First-principles data

With DFT (r2SCAN), we obtain for Y2IrGa (P21/m) a bare conduction-electron plasma energy Ep of 3.25 eV, a smallest principal Drude plasma energy ħω_p of 2.48 eV, a lowest plasmon energy of 13.97 eV, a −ε′/ε″ (633 nm) of 0.21, an αs (opaque sample) of 41 % and a T_vis of a 10 nm film of 32 %.
With DFT (r2SCAN), we obtain for VMo3 (Fm-3m, cubic) a bare conduction-electron plasma energy Ep of 7.49 eV, a lowest plasmon energy of 11.18 eV, a −ε′/ε″ (633 nm) of 0.04, an αs (opaque sample) of 34 %, a T_vis of a 10 nm film of 15 % and an average interband ε₂ between 800 and 2500 nm of 37.